Calculated properties

| Crystal | Symmetry | System | Method | Remark | Result |
|---|---|---|---|---|---|
| Ca$_{4}$O$_{19}$P$_{6}$ | P$\bar{1}$ | $\mathrm{V_{Ca}}$, Wyckoff position 2i (0.19, 0.01, 0.63) | r2SCAN with HSE06 band edges | further charges may be stable | transition level above valence band (-1/-2) 2.54 eV; transition level below conduction band (-1/-2) 4.90 eV |
| HgNa$_{2}$O$_{2}$ | I4/mmm | $\mathrm{N_{O}}$ | HSE06 | - | transition level above valence band (+2/+1) 0.65 eV; transition level below conduction band (+2/+1) 2.30 eV; transition level above valence band (+1/0) 1.00 eV; transition level below conduction band (+1/0) 1.96 eV; transition level above valence band (0/-1) 2.52 eV; transition level below conduction band (0/-1) 0.44 eV |
| K$_{2}$UO$_{4}$ (potassium uranate) | I4/mmm | $\mathrm{V_{O}}$, 4e Wyckoff site, (x, y, z) = (0, 0, 0.15) | DD-RSH-CAM | further charges may be stable | transition level above valence band (+2/+1) 2.24 eV; transition level below conduction band (+2/+1) 3.97 eV; transition level above valence band (+1/0) 3.81 eV; transition level below conduction band (+1/0) 2.41 eV |
| quartz (silicon dioxide) | P3$_{2}$21 | $\mathrm{C_{Si}}$–$\mathrm{F_{i}}$ center | HSE06 | C_Si–F_i(+1) can rearrange into a lower defect; C_Si–F_i(0) can rearrange into a lower defect; C_Si–F_i can rearrange into a lower defect | transition level above valence band (+1/0) 1.70 eV; transition level below conduction band (+1/0) 6.08 eV |
| wurtzite gallium(III) nitride | - | $\mathrm{Al_{Ga}}$–$\mathrm{H_{i}}$ center | HSE06 | - | transition level above valence band (+1/-1) 2.77 eV; transition level below conduction band (+1/-1) 0.43 eV |
| WMoSe4 | Cmm2 | Se on Mo's site | r2SCAN+rVV10 with HSE06 band edges | further charges may be stable | transition level above valence band (0/-1) 0.72 eV; transition level below conduction band (0/-1) 0.78 eV; transition level above valence band (-1/-2) 1.26 eV; transition level below conduction band (-1/-2) 0.23 eV |
| ordered AgTe$_{0.5}$S$_{1.5}$ | Cc | $\mathrm{Sb_{Te}}$ | HSE06 | - | transition level above valence band (+1/-1) 0.45 eV; transition level below conduction band (+1/-1) 1.82 eV |
| Cl$_{2}$I$_{2}$Ta | Immm | $\mathrm{V_{Cl}}$ | DD-RSH-CAM | - | transition level above valence band (+1/0) 1.69 eV; transition level below conduction band (+1/0) 0.93 eV |
| C$_{22}$H$_{8}$F$_{8}$ | P$\bar{1}$ | $\mathrm{S_{F}}$, Wyckoff position 2i (0.49, 0.99, 0.35) | HSE06 | - | transition level above valence band (0/-1) 1.80 eV; transition level below conduction band (0/-1) 1.63 eV |
| In2Se2S | C2/m | Se on In's site, site 4i at 0.12 0 0.44 | HSE06 | The perfect crystal gains by a distortion that a defect or a carrier set off in another calculation, so it is probably unstable at 0 K, and these numbers are for the undistorted form | transition level above valence band (+1/0) 1.10 eV; transition level below conduction band (+1/0) 0.89 eV; transition level above valence band (0/-1) 1.17 eV; transition level below conduction band (0/-1) 0.82 eV |
| LuNbO4 | P2/c | Nb on Lu's site | r2SCAN with HSE06 band edges | - | transition level above valence band (+2/+1) 3.05 eV; transition level below conduction band (+2/+1) 1.93 eV; transition level above valence band (+1/0) 4.07 eV; transition level below conduction band (+1/0) 0.90 eV; transition level above valence band (0/-1) 4.41 eV; transition level below conduction band (0/-1) 0.56 eV |
| GaNO$_{2}$Zn$_{2}$ | Cmc2$_{1}$ | $\mathrm{Ga_{Zn}}$ | HSE06 | - | transition level above valence band (+1/0) 2.61 eV; transition level below conduction band (+1/0) 0.03 eV |
| BBa$_{2}$BrO$_{3}$ | P$\bar{3}$m1 | $\mathrm{H_{i}}$ | r2SCAN with HSE06 band edges | - | transition level above valence band (+1/-1) 3.03 eV; transition level below conduction band (+1/-1) 1.85 eV |
| Al$_{2}$GaSb$_{3}$ | Cc | $\mathrm{H_{i}}$ | r2SCAN+rVV10 with HSE06 band edges | - | transition level above valence band (+1/-1) 0.47 eV; transition level below conduction band (+1/-1) 1.12 eV |
| sapphire (aluminium oxide) | - | $\mathrm{B_{Al}}$ | HSE06 | further charges may be stable | transition level above valence band (0/-2) 7.00 eV; transition level below conduction band (0/-2) 1.10 eV |
| C$_{2}$CsO$_{6}$Sm | C2/c | $\mathrm{Sm_{Cs}}$ | r2SCAN with HSE06 band edges | further charges may be stable; 4f levels left out | transition level above valence band (+2/0) 3.72 eV; transition level below conduction band (+2/0) 2.32 eV |
| Zn$_{2}$SiO$_{4}$ (zinc silicate) | I$\bar{4}$2d | $\mathrm{Si_{i}}$ | DD-RSH-CAM | further charges may be stable | transition level above valence band (+4/+2) 4.01 eV; transition level below conduction band (+4/+2) 2.81 eV; transition level above valence band (+2/0) 5.46 eV; transition level below conduction band (+2/0) 1.36 eV |
| ordered Mg$_{0.5}$Zn$_{0.5}$S | Pmc2$_{1}$ | $\mathrm{V_{S}}$, at (0, 0.17, 0.39), Wyckoff 2a | r2SCAN with HSE06 band edges | - | transition level above valence band (+2/0) 2.20 eV; transition level below conduction band (+2/0) 1.68 eV; transition level above valence band (0/-1) 3.40 eV; transition level below conduction band (0/-1) 0.49 eV; transition level above valence band (-1/-2) 3.75 eV; transition level below conduction band (-1/-2) 0.14 eV |
| BaO$_{7}$Pr$_{2}$Sc$_{2}$ | P4$_{2}$/mnm | $\mathrm{F_{O}}$, on the 8j site with fractional coordinates 0.31, 0.31, 0.29 | r2SCAN with HSE06 band edges | further charges may be stable; 4f levels left out | transition level above valence band (+1/-1) 4.70 eV; transition level below conduction band (+1/-1) 0.48 eV |
| tetragonal lanthanum oxyfluoride | - | $\mathrm{Mg_{La}}$ | HSE06 | further charges may be stable | transition level above valence band (0/-1) 0.79 eV; transition level below conduction band (0/-1) 5.58 eV |
| Cs3Tb2DyS6 | C2/m | Zr on Tb's site | HSE06 | further charges may be stable; 4f levels left out | transition level above valence band (+1/0) 2.69 eV; transition level below conduction band (+1/0) 0.30 eV |
| CsPrS2 | R-3m | interstitial Pr | r2SCAN+rVV10 with HSE06 band edges | 4f levels left out | transition level above valence band (+3/+2) 2.11 eV; transition level below conduction band (+3/+2) 0.90 eV; transition level above valence band (+2/+1) 2.49 eV; transition level below conduction band (+2/+1) 0.52 eV; transition level above valence band (+1/0) 2.75 eV; transition level below conduction band (+1/0) 0.26 eV |
| Ca3InP3 | Pnma | O on P's site, site 4c at 0.1 0.25 0.89 | r2SCAN with HSE06 band edges | further charges may be stable | transition level above valence band (+1/-1) 0.66 eV; transition level below conduction band (+1/-1) 1.01 eV |
| beta-magnesium orthosilicate | - | $\mathrm{P_{Si}}$ | DD-RSH-CAM | - | transition level above valence band (+1/-1) 6.55 eV; transition level below conduction band (+1/-1) 2.30 eV |
| BaAgScSe3 | P21/m | Sr on Ag's site | r2SCAN+rVV10 with HSE06 band edges | - | transition level above valence band (+1/0) 1.39 eV; transition level below conduction band (+1/0) 0.03 eV |
| Ca(N$_{3}$)$_{2}$ (calcium azide) | Fddd | $\mathrm{H_{i}}$ | HSE06 | - | transition level above valence band (+1/0) 2.19 eV; transition level below conduction band (+1/0) 2.58 eV; transition level above valence band (0/-1) 3.33 eV; transition level below conduction band (0/-1) 1.44 eV |
| MgZnSe2 | Pmc21 | interstitial H | r2SCAN+rVV10 with HSE06 band edges | - | transition level above valence band (+1/-1) 1.73 eV; transition level below conduction band (+1/-1) 1.27 eV |
| YCo3O6 | C2/m | Y on Co's site, site 4h at 0 0.17 0.5 | r2SCAN with HSE06 band edges | further charges may be stable | transition level above valence band (0/-1) 3.36 eV; transition level below conduction band (0/-1) 0.81 eV; transition level above valence band (-1/-2) 3.58 eV; transition level below conduction band (-1/-2) 0.59 eV; transition level above valence band (-2/-3) 4.04 eV; transition level below conduction band (-2/-3) 0.13 eV |
| Na6CdCl8 | Fm-3m | Ag on Cd's site | r2SCAN with HSE06 band edges | further charges may be stable | transition level above valence band (+1/0) 0.98 eV; transition level below conduction band (+1/0) 4.62 eV; transition level above valence band (0/-1) 2.27 eV; transition level below conduction band (0/-1) 3.32 eV |
| Cu$_{2}$GeS$_{4}$Sr | P3$_{2}$21 | $\mathrm{F_{S}}$, on the 6c site with fractional coordinates (0.04, 0.53, 0.95) | r2SCAN with HSE06 band edges | - | transition level above valence band (+1/-1) 1.06 eV; transition level below conduction band (+1/-1) 1.32 eV |
| cubic Sc2O3 | Ia-3 | Al on Sc's site | r2SCAN | - | transition level above valence band (+1/0) -0.14 eV; transition level above valence band (0/-1) 4.69 eV |
| ZnInGaO$_{4}$ (indium gallium zinc oxide) | R3m | $\mathrm{Sb_{Zn}}$ | HSE06 | - | transition level above valence band (+3/+1) 2.31 eV; transition level below conduction band (+3/+1) 0.72 eV |